DFT results

GGA-PBEsol gives Zr₂CrTi₃ [No. 194] a D(E) averaged from about 0.4 eV below to about 0.4 eV above E_F of 1.429 states/eV per atom and a highest zone-center phonon frequency of the computed cell of 299.8 cm^-1.